First-principles data

Q: What does PET-OMat-S (machine-learned potential) give for TiMoN2 (P3m1)?
A: The minimum optical phonon frequency ω_min at the Γ point (imaginary modes negative) is 121.4 1/cm.